LiNaTe2Zn (I-4m2) by EV93 → average high-frequency dielectric constant 6.422, isotropically averaged refractive index n(λ → ∞) 2.534
AlCuF4 (P-43m), at a pressure of 6 GPa by PBEsol (remark: doubtful) → average high-frequency dielectric constant 2.562, isotropically averaged refractive index n(λ → ∞) 1.601
MgO4Zn3 (Cm) by PBEsol (remark: doubtful) → average high-frequency dielectric constant 4.377, isotropically averaged refractive index n(λ → ∞) 2.092
CuBSSe (Cc) by PBEsol (remark: doubtful) → average high-frequency dielectric constant 9.293, isotropically averaged refractive index n(λ → ∞) 3.048
CdMg2O4Zn (P3m1) by PBEsol (remark: doubtful) → average high-frequency dielectric constant 4.459, isotropically averaged refractive index n(λ → ∞) 2.112
B3P2As (Pmm2), at 4 GPa by PBEsol (remark: doubtful) → average high-frequency dielectric constant 9.560, isotropically averaged refractive index n(λ → ∞) 3.092
CdMgSeTe (R3m), (10-10) biaxial strain, ε = +1% by PBEsol (remark: doubtful) → average high-frequency dielectric constant 6.713, isotropically averaged refractive index n(λ → ∞) 2.591
Ag2MgS2Se2Si (C2) by PBEsol (remark: doubtful) → average high-frequency dielectric constant 6.815, isotropically averaged refractive index n(λ → ∞) 2.611
HfHgN2 (P3m1) by r2SCAN+D3(BJ)-ATM (remark: doubtful) → average high-frequency dielectric constant 10.91, isotropically averaged refractive index n(λ → ∞) 3.304
CaIn2I4 (C2/m) by EV93 → average high-frequency dielectric constant 5.268, isotropically averaged refractive index n(λ → ∞) 2.295
BiCsSr (P4/nmm) by PBEsol (remark: doubtful) → average high-frequency dielectric constant 7.075, isotropically averaged refractive index n(λ → ∞) 2.660
HgMg3Se4 (Pmm2) by PBEsol (remark: doubtful) → average high-frequency dielectric constant 6.025, isotropically averaged refractive index n(λ → ∞) 2.454